Calculated properties

Calculations on WSiC2 [Cm, no. 8] (-2.4% equibiaxial strain in (001)) with PBE yield a density of states within about 0.4 eV of the Fermi level of 0.332 states/eV per atom. With PET-OMat-S (machine-learned potential), we obtain for Rb4WS4 [P-43m, no. 215] a longitudinal speed of sound in a polycrystal of 2.305 km/s, a transverse speed of sound in a polycrystal of 1.328 km/s and an elastic Debye temperature of 133.8 K. With HSE06@PBE, we obtain for KBr [Pm-3m, no. 221] (at a pressure of 2 GPa) a calculated smallest direct gap of 5.933 eV. When KBr (rock salt, Fm-3m) at ambient pressure is measured, the band gap is 7.4 eV (mostly low-temperature values). Calculations on ScInO3 [R32] (R32 order with 12% unlike pairs) with PBEsol yield a volume of 12 Å³/atom. Calculations on CsMnP [P4/nmm, no. 129] (spins antiparallel between neighbouring (110) planes) with PBEsol yield a net moment of 0.0 μB/atom. With LDA, we obtain for YScAl2N4 [P2/m, no. 10] ((001) plane strained biaxially by -1.5%, remaining dimensions unchanged) a lowest optical phonon at the zone centre (negative if imaginary) of 137.2 cm⁻¹. Calculations on In3GaTe2Se2 [Cm, no. 8] (uniaxial strain ε = -1.5% along [100]) with PBE0 yield a calculated smallest direct gap of 1.266 eV. With PBE, we obtain for TaSbO5 [P2/m, no. 10] (+1.6% equibiaxial strain in (001)) a volume of 14 Å³/atom. Calculations on θ-TaN [P-6m2, no. 187] (+3% equibiaxial strain in (0001)) with SevenNet-0 (machine-learned potential) (remark: without LO-TO splitting) yield a top optical phonon of 487 cm-1. Calculations on GaB3N2P2 [P-6m2, no. 187] with LDA yield a hole mass (harmonic mean over directions) of 0.182 m_e, a shear modulus (Hill average) of 31.52 GPa, a Young's modulus (Hill average) of 84.55 GPa, an elastic constant C11 of 370.6 GPa and an elastic constant C12 of 271.5 GPa. Calculations on Hf3TiNb2N6 [C2/m] (+3% uniaxial strain along [001], other dimensions held) with PBEsol yield a density of states within about 0.4 eV of the Fermi level of 0.369 states/eV per atom. With GFN1-xTB (tight binding), we obtain for Ge5Si9 [Cm, no. 8] (remark: without LO-TO splitting) a top optical phonon of 435 cm-1.